[LAK on r2SCAN geometries] non-crystalline In–Ga–Zn oxide with [In]:[Ga]:[Zn] = 2:3:1, O atom (bonded to 1 In and 2 Ga; 2.65 Å from the defect) at interstitial H (charge -1; as H on metal; nearest metals Ga at 1.5 Å, Ga at 2.4 Å, Ga at 2.8 Å, Ga at 3.1 Å and Ga at 3.3 Å) (remark: such values missed their lab check; a learned potential made the glass; usually not the lowest form at this charge; includes a lasting rearrangement of the glass): quadrupole coupling C_Q of ¹⁷O = 4.50 MHz
[r2SCAN] non-crystalline Ga-Zn oxide of metal composition Ga:Zn = 1:1, O atom (bonded to 2 Ga and 1 Zn; 3.17 Å from the defect) at interstitial H (charge -1; as a hydroxyl; nearest metals Zn at 2.3 Å, Zn at 2.5 Å, Zn at 2.6 Å, Zn at 2.6 Å and Ga at 2.8 Å) (remark: such values missed their lab check; a learned potential made the glass; metals trap two of the electrons): quadrupole coupling C_Q of ¹⁷O = 5.70 MHz, field-gradient asymmetry η = 0.47
[LAK on r2SCAN geometries] amorphous In-Ga-Zn oxide (In:Ga:Zn = 5:1:6), O atom (bonded to 1 In, 1 Ga and 2 Zn at 2.01 to 2.13 Å), defect-free, quenched sample 5 (remark: such values missed their lab check; a learned potential made the glass): quadrupole coupling C_Q of ¹⁷O = -1.76 MHz
[r2SCAN] non-crystalline In-Zn oxide of metal composition In:Zn = 5:1, O atom (bonded to 3 In and 1 Zn; 2.60 Å from the defect) at interstitial H (charge -1; as H on metal; nearest metals In at 1.7 Å, In at 1.8 Å, In at 2.7 Å, Zn at 3.4 Å and Zn at 3.6 Å) (remark: such values missed their lab check; a learned potential made the glass; usually not the lowest form at this charge; the sign means little, as η is near 1): quadrupole coupling C_Q of ¹⁷O = -1.76 MHz, field-gradient asymmetry η = 0.99
[LAK on r2SCAN geometries] non-crystalline Ga-Zn oxide of metal composition Ga:Zn = 1:2, O atom (bonded to 1 Ga and 3 Zn; 2.60 Å from the defect) at interstitial H (charge -1; as H on metal; nearest metals Zn at 1.6 Å, Zn at 1.7 Å, Zn at 2.0 Å, Zn at 2.7 Å and Zn at 3.4 Å) (remark: such values missed their lab check; a learned potential made the glass; usually not the lowest form at this charge): quadrupole coupling C_Q of ¹⁷O = -3.73 MHz
[HSE06 on r2SCAN geometries] amorphous In-Ga-Zn oxide (In:Ga:Zn = 3:1:1), O atom (bonded to 1 In and 2 Ga; 3.21 Å from the defect) at interstitial H (charge -1; as a hydroxyl; nearest metals Ga at 2.4 Å, Zn at 2.5 Å, In at 2.6 Å, In at 2.8 Å and In at 2.9 Å) (remark: such values missed their lab check; a learned potential made the glass; it may ionize in a larger cell; metals trap two of the electrons, and in HSE06 such forms are almost never as stable as charge +1; includes a lasting rearrangement of the glass): quadrupole coupling C_Q of ¹⁷O = 4.83 MHz
[r2SCAN] non-crystalline In-Ga oxide of metal composition In:Ga = 1:5, O atom (bonded to 1 In and 2 Ga; 3.69 Å from the defect) at interstitial H (charge -1; as a hydroxyl; nearest metals Ga at 2.6 Å, In at 2.7 Å, Ga at 2.8 Å, Ga at 2.9 Å and Ga at 3.2 Å) (remark: such values missed their lab check; a learned potential made the glass; metals trap two of the electrons, and in HSE06 such forms are almost never as stable as charge +1; includes a lasting rearrangement of the glass): quadrupole coupling C_Q of ¹⁷O = 5.82 MHz, field-gradient asymmetry η = 0.51
[r2SCAN] non-crystalline In–Ga–Zn oxide with [In]:[Ga]:[Zn] = 10:1:1, O atom (bonded to 2 In and 1 Zn; 3.79 Å from the defect) at interstitial H (charge +1; as a hydroxyl; nearest metals In at 2.6 Å, Ga at 2.7 Å, In at 2.7 Å, In at 3.3 Å and In at 3.4 Å) (remark: such values missed their lab check; a learned potential made the glass; includes a lasting rearrangement of the glass): quadrupole coupling C_Q of ¹⁷O = 4.64 MHz, field-gradient asymmetry η = 0.10
[r2SCAN] non-crystalline In-Zn oxide of metal composition In:Zn = 2:1, O atom (bonded to 4 In; to 3 In without the defect; 3.58 Å from the defect) at an O vacancy (charge +2; the missing O was bonded to 2 In and 1 Zn; nearest metals In at 2.1 Å, Zn at 2.4 Å, In at 3.0 Å, Zn at 3.0 Å and In at 3.2 Å) (remark: such values missed their lab check; a learned potential made the glass; includes a lasting rearrangement of the glass): quadrupole coupling C_Q of ¹⁷O = -2.18 MHz, field-gradient asymmetry η = 0.81
[LAK on r2SCAN geometries] non-crystalline In–Ga–Zn oxide with [In]:[Ga]:[Zn] = 3:2:1, O atom (bonded to 2 In, 1 Ga and 1 Zn; to 2 In and 1 Ga without the defect; 3.01 Å from the defect) at an O vacancy holding one H (charge +1; as H on metal; the missing O was bonded to 1 In, 1 Ga and 1 Zn; nearest metals Ga at 1.8 Å, In at 2.1 Å, Zn at 2.3 Å, Ga at 3.1 Å and In at 3.7 Å) (remark: such values missed their lab check; a learned potential made the glass; the sign means little, as η is near 1): quadrupole coupling C_Q of ¹⁷O = -2.84 MHz
[r2SCAN] non-crystalline In–Ga–Zn oxide with [In]:[Ga]:[Zn] = 1:3:6, O atom (bonded to 1 In, 1 Ga and 2 Zn; 3.05 Å from the defect) at an O vacancy holding two H (charge +2; as one H on metal and a hydroxyl; the missing O was bonded to 3 In and 1 Zn; nearest metals In at 2.2 Å, In at 2.4 Å, Zn at 2.5 Å, In at 3.1 Å and In at 3.2 Å) (remark: such values missed their lab check; a learned potential made the glass): quadrupole coupling C_Q of ¹⁷O = 2.03 MHz, field-gradient asymmetry η = 0.52
[LAK on r2SCAN geometries] non-crystalline In-Ga oxide of metal composition In:Ga = 2:1, O atom (bonded to 3 In and 1 Ga at 1.95 to 2.36 Å), pristine structure from quench run 7 (remark: such values missed their lab check; a learned potential made the glass): quadrupole coupling C_Q of ¹⁷O = 2.04 MHz
[HSE06 on r2SCAN geometries] amorphous In-Zn oxide (In:Zn = 1:1), O atom (bonded to 3 In and 1 Zn; 1.84 Å from the defect) at interstitial H (charge -1; as a hydroxyl; nearest metals Zn at 2.5 Å, Zn at 2.7 Å, In at 2.8 Å, In at 2.8 Å and In at 3.0 Å) (remark: such values missed their lab check; a learned potential made the glass; it may ionize in a larger cell; metals trap two of the electrons, and in HSE06 such forms are almost never as stable as charge +1): quadrupole coupling C_Q of ¹⁷O = -2.06 MHz
[LAK on r2SCAN geometries] amorphous In-Ga-Zn oxide (In:Ga:Zn = 1:4:1), O atom (bonded to 2 In and 1 Ga at 1.87 to 2.15 Å), defect-free, quenched sample 6 (remark: such values missed their lab check; a learned potential made the glass): quadrupole coupling C_Q of ¹⁷O = 5.37 MHz
[r2SCAN] non-crystalline In-Zn oxide of metal composition In:Zn = 1:3, O atom (bonded to 3 In and 1 Zn; 3.33 Å from the defect) at an O vacancy holding two H (charge +2; as one H on metal and a hydroxyl; the missing O was bonded to 4 Zn; nearest metals Zn at 1.9 Å, Zn at 1.9 Å, Zn at 2.1 Å, Zn at 3.2 Å and Zn at 3.4 Å) (remark: such values missed their lab check; a learned potential made the glass; the sign means little, as η is near 1): quadrupole coupling C_Q of ¹⁷O = 1.96 MHz, field-gradient asymmetry η = 0.92
[r2SCAN] amorphous Ga-Zn oxide (Ga:Zn = 2:1), O atom (bonded to 3 Ga; 3.00 Å from the defect) at an O vacancy (charge 0; the missing O was bonded to 2 Ga and 1 Zn; nearest metals Ga at 1.4 Å, Ga at 1.7 Å, Zn at 2.3 Å, Ga at 3.1 Å and Ga at 3.1 Å) (remark: such values missed their lab check; a learned potential made the glass): quadrupole coupling C_Q of ¹⁷O = 5.69 MHz, field-gradient asymmetry η = 0.17
[HSE06 on r2SCAN geometries] non-crystalline In–Ga–Zn oxide with [In]:[Ga]:[Zn] = 5:1:3, O atom (bonded to 2 In and 1 Ga; to 3 In and 1 Ga without the defect; 2.78 Å from the defect) at an O vacancy with one H 2.5 Å away (charge -1; as H on metal; the missing O was bonded to 3 In and 1 Zn; the metals nearest to the vacant site are In at 1.6 Å, In at 1.8 Å, Zn at 2.7 Å, In at 2.7 Å and In at 3.3 Å) (remark: such values missed their lab check; a learned potential made the glass; metals trap two of the electrons, and in HSE06 such forms are almost never as stable as charge +1): quadrupole coupling C_Q of ¹⁷O = 5.19 MHz
[HSE06 on r2SCAN geometries] a-InGaZnO₄ (low density, 5.53 g/cc), O atom (bonded to 1 In, 1 Ga and 1 Zn; 3.18 Å from the defect) at an O vacancy holding two H (charge 0; as two H on metals; the missing O was bonded to 3 In and 1 Ga; nearest metals Ga at 1.9 Å, In at 2.3 Å, In at 2.4 Å, In at 2.8 Å and Zn at 3.3 Å) (remark: such values missed their lab check; a learned potential made the glass; includes a lasting rearrangement of the glass): quadrupole coupling C_Q of ¹⁷O = 4.36 MHz
[r2SCAN with semicore states] amorphous In-Ga-Zn oxide (In:Ga:Zn = 2:1:3), O atom (bonded to 2 In and 2 Zn at 1.92 to 2.28 Å), defect-free, quenched sample 5 (remark: such values missed their lab check; a learned potential made the glass): quadrupole coupling C_Q of ¹⁷O = 2.16 MHz
[r2SCAN with semicore states] non-crystalline Ga-Zn oxide of metal composition Ga:Zn = 5:1, O atom (bonded to 2 Ga and 1 Zn at 1.86 to 1.89 Å), pristine structure from quench run 5 (remark: such values missed their lab check; a learned potential made the glass): quadrupole coupling C_Q of ¹⁷O = 5.21 MHz
[r2SCAN] non-crystalline In–Ga–Zn oxide with [In]:[Ga]:[Zn] = 1:1:2, O atom (bonded to 1 In, 1 Ga and 2 Zn; 2.68 Å from the defect) at an O vacancy (charge +2; the missing O was bonded to 1 In, 1 Ga and 1 Zn; nearest metals In at 2.2 Å, Ga at 2.3 Å, Zn at 2.4 Å, Zn at 3.2 Å and Zn at 3.3 Å) (remark: such values missed their lab check; a learned potential made the glass): quadrupole coupling C_Q of ¹⁷O = -2.51 MHz, field-gradient asymmetry η = 0.81
[r2SCAN] amorphous Ga₂O₃ (a-Ga₂O₃), O atom (bonded to 3 Ga; 3.26 Å from the defect) at interstitial H (charge -1; as H on metal; nearest metals Ga at 1.5 Å, Ga at 2.6 Å, Ga at 2.6 Å, Ga at 2.7 Å and Ga at 3.4 Å) (remark: such values missed their lab check; a learned potential made the glass; usually not the lowest form at this charge): quadrupole coupling C_Q of ¹⁷O = 5.13 MHz, field-gradient asymmetry η = 0.14
[HSE06 on r2SCAN geometries] non-crystalline In–Ga–Zn oxide with [In]:[Ga]:[Zn] = 1:1:4, O atom (bonded to 1 In, 1 Ga and 2 Zn; 3.24 Å from the defect) at an O vacancy holding one H (charge +1; as H on metal; the missing O was bonded to 1 Ga and 2 Zn; nearest metals Ga at 1.8 Å, Zn at 2.1 Å, Zn at 2.8 Å, Zn at 3.2 Å and Zn at 3.3 Å) (remark: such values missed their lab check; a learned potential made the glass): quadrupole coupling C_Q of ¹⁷O = 1.86 MHz
[LAK on r2SCAN geometries] non-crystalline In-Ga oxide of metal composition In:Ga = 1:2, O atom (bonded to 1 In and 2 Ga at 1.79 to 2.08 Å), pristine structure from quench run 7 (remark: such values missed their lab check; a learned potential made the glass): quadrupole coupling C_Q of ¹⁷O = 5.00 MHz